Q: What does rev-vdW-DF2 give for the band of the O-H stretch of hydrogen-bonded OH bonded to Si (the higher in wavenumber of 2 such; one mode per cell) at the reacting site before the step O-H* + O-Hf(OH)3* → (O)2Hf(OH)2* + H2O (earlier: HfCl4 binds at O-H and loses Cl as HCl, then H2O replaces the grafted group's Cl with OH, releasing HCl (three times)) on a-SiO<sub>2</sub> surface at a coverage of 4.1 OH/nm² (cell area 1.5 nm²) (remark: not checked against measurements; one small patch, and a learned potential made the glass)?
A: The I<sub>IR</sub> per cell (E ⊥ surface) is 34 km/mol.

Task: estimate the HSE06 result for the complex formed by a zirconium dopant on an aluminum site and a titanium dopant on an aluminum site in w-aluminium nitride (charge +1, spin 1/2, about Cs symmetry, nucleus: N with 3 Al at 1.88 to 1.93 Å, 1 Ti at 2.05 Å and 1 Zr at 2.87 Å, 2.05 Å from the atom with the most spin).
Answer: nitrogen-14 hyperfine interaction tensor eigenvalue closest to zero 1.22 MHz, ¹⁴N A-tensor eigenvalue of intermediate magnitude -4.32 MHz, largest-magnitude principal value of the ¹⁴N hyperfine tensor -4.47 MHz and core spin-polarisation contribution to the ¹⁴N Fermi contact term -0.90 MHz

Task: estimate the r2SCAN+rVV10 on rescaled rev-vdW-DF2 geometries result for subsurface Si migration toward the (110) surface of Rh (1.6 Si/nm², subsurface (2.15–4.3 Å) → surface, most stable sites) (remark: not checked against measurements; metastable, as a structure with a displaced host atom lies over 1 eV lower; a whole plane shifted sideways, so it may depend on the slab's size; the saddle leads to a state with a displaced host atom; not the effective barrier, as the route passes a lower minimum that would trap the atom).
Answer: transition-state energy relative to the initial state, excluding zero-point energy 0.28 eV

Task: estimate the harmonic transition-state theory on optB88-vdW//rev-vdW-DF2 result for the reaction Ni(CH2CHCH2)(Cp)* → Ni(cyclo[CCHCHCHCH])(CH2CHCH2)* + H* on Ni-terminated δ-Ni2Si(100) (axes b < a < c) precovered with 2.9 N(CH3)2 per nm² (surface cell area 1.05 nm²) (remark: the same calculation in rev-vdW-DF2 missed its lab check on clean surfaces' barriers; the layer rearranges into a higher form than its reference, and a lower one may exist; an adsorbate's ring lies on the surface, and has nearly left its metal; may be too fast, as any rise to the separated fragments isn't counted).
Answer: log10 of the forward rate constant in s⁻¹ at 200 °C 6.4, log10 of the forward rate constant in s⁻¹ at 300 °C 7.8 and log10 of the forward rate constant in s⁻¹ at 400 °C 8.8